Computed values

| Formula | Space group | Theory | Result |
|---|---|---|---|
| BiCrGeO6 | P4_2nm, tetragonal | r²SCAN+U | mean Bader basin volume (Bi) 12.3 Å³; mean Bader basin volume (Cr) 7.7 Å³; mean Bader basin volume (Ge) 6.2 Å³; mean Bader basin volume (O) 12.0 Å³ |
| Co5V | Cmmm, orthorhombic | r2SCAN meta-GGA | mean Bader basin volume (V) 9.3 Å³; mean Bader basin volume (Co) 11.4 Å³ |